First-principles data

| Formula | System | Functional | Remark | Result |
|---|---|---|---|---|
| ZrNi3 on 6H-SiC(0001) | - | r²SCAN | - | specific interface energy γi 0.96 J/m2 |
| Au (001) on a Si-terminated X1 oxyorthosilicate-type La2SiO5 (010) substrate | - | r2SCAN+rVV10 | - | separation between the metal and substrate slabs 2.05 Å |
| Pnma SnS(100) on F-43m BeTe(110) | - | r2SCAN+rVV10 | - | work of separation (WoS) 0.25 J/m2; shortest interatomic distance across the interface 3.68 Å; interfacial dipole -0.02 eV |
| AlAs0.6875Sb0.3125/MgSe interface on a (110) InP substrate | - | HSE06 + spin-orbit coupling | - | ΔEv (AlAs0.6875Sb0.3125 relative to MgSe) 2.016 eV; calculated band gap Eg of AlAs0.6875Sb0.3125 1.586 eV; calculated band gap Eg of MgSe 3.533 eV |
| InAs0.75P0.125Sb0.125/Al0.25Ga0.75As0.25Sb0.75 interface on a (110) GaAs0.25Sb0.75 substrate | - | HSE06 + spin-orbit coupling | - | ΔEc (Al0.25Ga0.75As0.25Sb0.75 relative to InAs0.75P0.125Sb0.125) 0.857 eV; ΔEv (InAs0.75P0.125Sb0.125 relative to Al0.25Ga0.75As0.25Sb0.75) -0.229 eV; calculated band gap Eg of InAs0.75P0.125Sb0.125 0.302 eV; calculated band gap Eg of Al0.25Ga0.75As0.25Sb0.75 0.930 eV |
| TiCu2Al on CdS(000-1) | - | r2SCAN with HSE06 band edges | this method failed its lab check | ΦBn 0.52 eV; ΦBp 1.65 eV |
| monolayer ZrS2/Fe (110) | - | r2SCAN+rVV10 | - | ideal work of separation (unrelaxed) 2.060 J/m2; sheet-to-surface distance 1.865 Å; work function Φ of the contact 4.927 eV; vacuum-level shift ΔE_vac upon sheet adsorption 0.212 eV |
| Si→Bi substitution at the Ti5Si3(10-11)/Si(001) junction interface | 0.56×10¹⁴ per cm² | r²SCAN | another sort of site lies lower; the contact is strongly strained; an idealized interface; this method failed its lab check | E(impurity at interface) − E(impurity in bulk Si) -0.69 eV; E_seg (relative to bulk Ti5Si3) -1.24 eV |
| CoAl (110) on a rock salt-type HfC (001) substrate | - | r2SCAN+rVV10 | - | interfacial cleavage energy 2.69 J/m2; adhesion work (no more than twice the surface energy of the metal) 2.69 J/m2; θc 90 degrees; separation between the metal and substrate slabs 2.15 Å |
| monoclinic Al2O3 (100)/ZnGa2O4 (100) heterojunction | - | r2SCAN+rVV10 with HSE06 band edges | - | ΔEv (Al2O3 relative to ZnGa2O4) 2.28 eV; ΔEc (Al2O3 relative to ZnGa2O4) 4.50 eV |
| N in place of Ge or Si at the interface of Si0.75Ge0.25 on Si(110) | 1.19×10¹⁴ per cm² | r²SCAN | another sort of site lies lower; the alloy is an ordered stand-in | energy of an interstitial at the interface relative to the main interface site -0.26 eV; E(Si site, 2nd Si0.75Ge0.25 atomic layer) − E(main interface site) 0.03 eV; E(Ge site, 2nd Si0.75Ge0.25 atomic layer) − E(main interface site) 0.00 eV; energy at the Ge site in bulk Si0.75Ge0.25 relative to the main interface site -0.04 eV; energy at the Si site in bulk Si0.75Ge0.25 relative to the main interface site 0.12 eV; energy change on moving from the main interface site to an interstitial site in the interior of Si0.75Ge0.25 -0.24 eV |
| RbErO2 (10-14) on top of La2SiO5 (100) | - | r2SCAN+rVV10 | - | work of separation (WoS) 1.24 J/m2; shortest interatomic distance across the interface 2.42 Å; interfacial dipole -0.70 eV |
| P63mc GaN(11-20) on Pna21 CdP2(100) | - | r2SCAN+rVV10 | - | work of separation (WoS) 0.98 J/m2; shortest interatomic distance across the interface 2.35 Å; interfacial dipole 0.50 eV |
| Fddd TiGe2(001) on P3221 SiO2(01-11) | - | r2SCAN+rVV10 with HSE06 band edges | this method failed a lab check: a barrier's change between two metals on one substrate | ΦBn 3.56 eV; ΦBp 4.31 eV |
| Al0.4375Ga0.5625N/Al0.8125Ga0.1875N on AlN(0001) | - | HSE06 + spin-orbit coupling | - | ΔEc (Al0.8125Ga0.1875N relative to Al0.4375Ga0.5625N) 0.523 eV; calculated band gap Eg of Al0.4375Ga0.5625N 4.265 eV; calculated band gap Eg of Al0.8125Ga0.1875N 5.180 eV |
| W (110) on a rhombohedral trifluoride-type AlF3 (10−10) substrate | - | r2SCAN+rVV10 | this method failed a lab check: a work of adhesion's change between two substrates | interfacial cleavage energy 0.99 J/m2; adhesion work (no more than twice the surface energy of the metal) 0.99 J/m2; θc 138 degrees |
| PdS2 on MoSTe | - | HSE06 with r2SCAN's spin-orbit shift | - | calculated band gap Eg of MoSTe 1.490 eV; calculated band gap Eg of PdS2 2.214 eV |
| hexagonal La (0001) on top of VN (100) | - | r2SCAN+rVV10 | - | work of separation (WoS) 2.23 J/m2; shortest interatomic distance across the interface 2.43 Å; Φ(La) − Φ(VN) -0.39 eV |
| F-43m CuI(110) on F-43m CdS(110) | - | r2SCAN+rVV10 with HSE06 band edges | not checked against measurements | ΔEv (CuI relative to CdS) 1.17 eV; ΔEc (CuI relative to CdS) 1.61 eV |
| MgB2/diamond (110) interface | - | r²SCAN | - | specific interface energy γi 4.06 J/m2 |
| P21/m PbTi3O7(100) on F-43m ScPdSb(110) | - | r2SCAN+rVV10 | - | work of separation (WoS) 1.32 J/m2; shortest interatomic distance across the interface 1.95 Å; interfacial dipole -0.82 eV |
| InMo on amorphous HfO2 | - | r²SCAN | a learned potential made the glass; this method failed a lab check: effective work function on HfO₂ | metal gate effective work function 4.010 eV |
| Pnma CoB(110) on Ima2 Ba2In2O5(100) | - | r2SCAN+rVV10 with HSE06 band edges | this method failed a lab check: a barrier's change between two metals on one substrate | ΦBn -0.17 eV; ΦBp 2.35 eV |
| 2D heterostructure SnSe2/WTeSe | - | r2SCAN+rVV10 with HSE06 band edges | this method failed a lab check: barrier for holes | ΔEv (WTeSe relative to SnSe2) 1.001 eV |